First-principles data

Calculations on rock salt-type Al0.83Sc0.17N:Lu (16.7% of cations) (stress-free, one quasi-random Al32Sc8Lu8N48 cell) with HSE06 on r2SCAN+rVV10 geometries (remark: the same calculation in r2SCAN+rVV10 missed its lab check) yield a relative energy (wurtzite phase = 0) of 184.5 meV per formula unit.
With DFT-LDA, we obtain for rock salt-type AlN:Ca,Ti (4.17% Ca, 4.17% Ti, relative to all cations) (stress-free, one quasi-random Al44Ca2Ti2N48 cell) (remark: the same calculation in r2SCAN+rVV10 missed its lab check) a relative energy (wurtzite phase = 0) of 178.3 meV per formula unit.
With DFT (PBEsol), we obtain for rs-Al0.67Sc0.33N doped with 4.17 cation% Mg and 4.17 anion% O (stress-free, one quasi-random Al30Sc16Mg2N46O2 cell) (remark: the same calculation in r2SCAN+rVV10 missed its lab check) a relative energy (wurtzite phase = 0) of 23.1 meV per formula unit.
Calculations on rocksalt Al0.67Sc0.33N with O on 12.5% of the anion sites and compensating vacancies on 4.17% of the cation sites (stress-free, one quasi-random Al30Sc16N42O6 cell) with DFT (r2SCAN) (remark: the same calculation in r2SCAN+rVV10 missed its lab check) yield a relative energy (wurtzite phase = 0) of 128.4 meV per formula unit.
Calculations on zinc blende AlN with Hf on 6.25% of the cation sites and compensating vacancies on 2.08% of the cation sites (stress-free, one quasi-random Al44Hf3N48 cell) with DFT (PBEsol) (remark: not checked against measurements) yield a relative energy (wurtzite phase = 0) of 58.3 meV per formula unit.
With DFT-LDA, we obtain for zincblende GaN with 25% Sb cation substitution (stress-free, one quasi-random Ga36Sb12N48 cell) (remark: not checked against measurements) a relative energy (wurtzite phase = 0) of 31.9 meV per formula unit.
With DFT-LDA, we obtain for rock salt-type Al0.83Sc0.17N:Gd (2.08% of cations) (stress-free, one quasi-random Al39Sc8GdN48 cell) (remark: the same calculation in r2SCAN+rVV10 missed its lab check) a relative energy (wurtzite phase = 0) of 131.5 meV per formula unit.
With HSE06 on r2SCAN+rVV10 geometries, we obtain for rock salt-type AlN:Mg,Hf (16.7% Mg, 16.7% Hf, relative to all cations) (stress-free, one quasi-random Al32Mg8Hf8N48 cell) (remark: the same calculation in r2SCAN+rVV10 missed its lab check) a relative energy (wurtzite phase = 0) of 121.4 meV per formula unit.
Calculations on zincblende Al0.75Sc0.25N with 16.7% Gd cation substitution (stress-free, one quasi-random Al28Sc12Gd8N48 cell) with DFT (r2SCAN) (remark: not checked against measurements) yield a relative energy (wurtzite phase = 0) of 114.7 meV per formula unit.
With DFT (PBEsol), we obtain for AlN in the flat-layer P6_3/mmc-type hexagonal structure (planarity imposed), 4.17% of cation sites occupied by Y (stress-free, one quasi-random Al46Y2N48 cell) (remark: not checked against measurements) a relative energy (wurtzite phase = 0) of 183.9 meV per formula unit.
Calculations on zincblende GaN with 33.3% Sc cation substitution (stress-free, one quasi-random Ga32Sc16N48 cell) with DFT (r2SCAN) (remark: not checked against measurements) yield a relative energy (wurtzite phase = 0) of 69.0 meV per formula unit.
Calculations on rock salt ZnO with Mg on 25% of the cation sites (stress-free, one quasi-random Zn36Mg12O48 cell) with DFT-LDA (remark: the same calculation in r2SCAN+rVV10 missed its lab check) yield a relative energy (wurtzite phase = 0) of 87.5 meV per formula unit.
With DFT (r2SCAN), we obtain for zincblende AlN with 50% In cation substitution (stress-free, one quasi-random Al24In24N48 cell) (remark: not checked against measurements) a relative energy (wurtzite phase = 0) of 16.6 meV per formula unit.
Calculations on rock salt-type GaN:Mg,Ti (16.7% Mg, 16.7% Ti, relative to all cations) (stress-free, one quasi-random Ga32Mg8Ti8N48 cell) with HSE06 on r2SCAN+rVV10 geometries (remark: the same calculation in r2SCAN+rVV10 missed its lab check) yield a relative energy (wurtzite phase = 0) of 497.6 meV per formula unit.
With DFT (PBEsol), we obtain for rs-AlN doped with 4.17 cation% Be and 4.17 anion% O (stress-free, one quasi-random Al46Be2N46O2 cell) (remark: the same calculation in r2SCAN+rVV10 missed its lab check) a relative energy (wurtzite phase = 0) of 218.0 meV per formula unit.
With DFT-LDA, we obtain for rock salt Al0.83Sc0.17N with compensating vacancies on 2.08% of the cation sites and compensating vacancies on 2.08% of the N sites (stress-free, one quasi-random Al39Sc8N47 cell) (remark: the same calculation in r2SCAN+rVV10 missed its lab check) a relative energy (wurtzite phase = 0) of 54.1 meV per formula unit.
Calculations on layered hexagonal (held flat) Al0.75Sc0.25N with Si on 6.25% of the cation sites and compensating vacancies on 2.08% of the cation sites (stress-free, one quasi-random Al32Sc12Si3N48 cell) with DFT (PBEsol) (remark: not checked against measurements) yield a relative energy (wurtzite phase = 0) of 97.6 meV per formula unit.
Calculations on layered hexagonal (held flat) GaN with Be on 18.8% of the cation sites and compensating vacancies on 6.25% of the N sites (stress-free, one quasi-random Ga39Be9N45 cell) with HSE06 on r2SCAN+rVV10 geometries (remark: not checked against measurements) yield a relative energy (wurtzite phase = 0) of 414.1 meV per formula unit.
Calculations on rock salt Al0.67Sc0.33N with Mg on 8.33% of the cation sites and Hf on 8.33% of the cation sites (stress-free, one quasi-random Al24Sc16Hf4Mg4N48 cell) with HSE06 on r2SCAN+rVV10 geometries (remark: the same calculation in r2SCAN+rVV10 missed its lab check) yield a relative energy (wurtzite phase = 0) of 17.6 meV per formula unit.
With DFT-LDA, we obtain for zincblende Ga0.75Sc0.25N with 4.17% Gd cation substitution (stress-free, one quasi-random Ga34Sc12Gd2N48 cell) (remark: not checked against measurements) a relative energy (wurtzite phase = 0) of 58.9 meV per formula unit.
Calculations on zinc blende AlN doped with Ge on 18.8% of cation sites, charge-compensated by cation vacancies on 6.25% of cation sites (stress-free, one quasi-random Al36Ge9N48 cell) with DFT-LDA (remark: not checked against measurements) yield a relative energy (wurtzite phase = 0) of 54.0 meV per formula unit.
With DFT (r2SCAN), we obtain for zinc blende AlN co-doped with 12.5% Zn and 12.5% Hf on the cation sites (stress-free, one quasi-random Al36Zn6Hf6N48 cell) (remark: not checked against measurements) a relative energy (wurtzite phase = 0) of 27.8 meV per formula unit.
Calculations on rs-Al0.67Sc0.33N doped with 8.33 cation% Mg and 8.33 anion% O (stress-free, one quasi-random Al28Sc16Mg4N44O4 cell) with DFT-LDA (remark: the same calculation in r2SCAN+rVV10 missed its lab check) yield a relative energy (wurtzite phase = 0) of -14.9 meV per formula unit.
With DFT (PBEsol), we obtain for rock salt-type AlN:Sc (37.5% of cations) (stress-free, one quasi-random Al30Sc18N48 cell) (remark: the same calculation in r2SCAN+rVV10 missed its lab check) a relative energy (wurtzite phase = 0) of 2.8 meV per formula unit.
Calculations on layered hexagonal (held flat) ZnO with Cd on 4.17% of the cation sites (stress-free, one quasi-random Zn46Cd2O48 cell) with r2SCAN+rVV10 (remark: not checked against measurements) yield a relative energy (wurtzite phase = 0) of 106.9 meV per formula unit.
With DFT (r2SCAN), we obtain for zinc blende AlN with Y on 25% of the cation sites (stress-free, one quasi-random Al36Y12N48 cell) (remark: not checked against measurements) a relative energy (wurtzite phase = 0) of 150.7 meV per formula unit.
Calculations on B3 (zinc blende) AlN substitutionally doped with 8.33 cation% Ca and 8.33 anion% O (stress-free, one quasi-random Al44Ca4N44O4 cell) with HSE06 on r2SCAN+rVV10 geometries (remark: not checked against measurements) yield a relative energy (wurtzite phase = 0) of 50.5 meV per formula unit.
Calculations on zinc blende AlN co-doped with 12.5% Mg and 12.5% Si on the cation sites (stress-free, one quasi-random Al36Mg6Si6N48 cell) with DFT-LDA (remark: not checked against measurements) yield a relative energy (wurtzite phase = 0) of 6.4 meV per formula unit.
With HSE06 on r2SCAN+rVV10 geometries, we obtain for layered hexagonal (held flat) GaN with Ca on 4.17% of the cation sites and Ti on 4.17% of the cation sites (stress-free, one quasi-random Ga44Ca2Ti2N48 cell) (remark: not checked against measurements) a relative energy (wurtzite phase = 0) of 426.3 meV per formula unit.
With DFT (PBEsol), we obtain for rock salt-type GaN:Ca,Ti (8.33% Ca, 8.33% Ti, relative to all cations) (stress-free, one quasi-random Ga40Ca4Ti4N48 cell) (remark: the same calculation in r2SCAN+rVV10 missed its lab check) a relative energy (wurtzite phase = 0) of 579.0 meV per formula unit.
Calculations on Al0.67Sc0.33N:Be,O (layered hexagonal, planarity enforced, Be = 8.33% of cations, O = 8.33% of anions) (stress-free, one quasi-random Al28Sc16Be4N44O4 cell) with r2SCAN+rVV10 (remark: not checked against measurements) yield a relative energy (wurtzite phase = 0) of 91.1 meV per formula unit.
With r2SCAN+rVV10, we obtain for Al0.75Sc0.25N with dual cation substitution by Ca (2.08%) and Hf (2.08%) in the layered-hexagonal (h-BN-type) phase, layers held planar (stress-free, one quasi-random Al34Sc12HfCaN48 cell) (remark: not checked against measurements) a relative energy (wurtzite phase = 0) of 111.9 meV per formula unit.